| crystal | system | functional | remark | ΔE_vac relative to the adsorbate-free surface [eV] |
|---|---|---|---|---|
| amorphous SiO2 after drying, with 1.4 free OH/nm² and exposed, strained Si centers | reacted AlMe2Cl (split into CH3AlCl (on O) and CH3 (on Si)), adsorbed at an areal density of 0.69/nm² | r2SCAN on r2SCAN+rVV10 geometries | one small patch, and a learned potential made the glass; the surface is metastable, as it has a lower form; other products may be lower | -0.40 |
| bare alpha-Al2O3 (0001) | reacted SiH3(NiPr2) (split into C6H16NSi (on Al and O) and H (on Al)), adsorbed at an areal density of 0.73/nm² | r2SCAN on r2SCAN+rVV10 geometries | other products may be lower | -0.54 |
| hydroxylated monoclinic HfO2(-111), with 2.3 terminal OH and 2.3 bridging OH per nm² | intact adsorbed H2O2, coverage 0.76 per nm² | r2SCAN on r2SCAN+rVV10 geometries | - | 0.18 |
| H-terminated Si(100)-(2×1) (one H per dimer atom) | reacted NF3 (split into FN (on Si) and 2 × F (on Si)), adsorbed at an areal density of 0.85/nm² | r2SCAN on r2SCAN+rVV10 geometries | other products may be lower | 0.47 |